| Crystal | Space group | System | Functional | Calculated band gap [eV] |
|---|---|---|---|---|
| orthorhombic YLaTe6 | Amm2 | +1% biaxial strain in the (001) plane | PBE+D3(BJ) | 0.00 |
| trigonal ZnCdS2 | P3m1 | +2.4% biaxial strain in the (0001) plane | GGA-PBEsol | 1.20 |